Within r2SCAN+rVV10, ordered BeSe₀.₂₅S₀.₇₅ (P-43m) is found to have a G of 67 GPa and a modulus of elasticity of 162 GPa.

Within r2SCAN+rVV10, Ag2 As1 Sc3 Te4 (R-3m) is found to have a G of 28 GPa and a modulus of elasticity of 72 GPa.

Within GGA-PBEsol, C2 Sn1 (Pa-3) is found to have a G of 66 GPa and a modulus of elasticity of 162 GPa.

Within r²SCAN, Fe14 Mn1 Si7 Ti6 (R-3) is found to have a G of 162 GPa and a modulus of elasticity of 397 GPa.

Within r²SCAN, Pt5 Se4 (P2₁/c) is found to have a G of 54 GPa and a modulus of elasticity of 144 GPa.

Within GGA-PBEsol, B7 Be1 Ca2 Re8 (P1) is found to have a G of 126 GPa and a modulus of elasticity of 323 GPa.

Within r2SCAN+rVV10, As4 Ge2 Mg1 Zn1 (P222₁) is found to have a G of 35 GPa and a modulus of elasticity of 89 GPa.

Co2 Ge1 O8 P1 Pb1 Tl1 (P2₁) was studied in r2SCAN+U, where its G equals 21 GPa and its modulus of elasticity equals 53 GPa.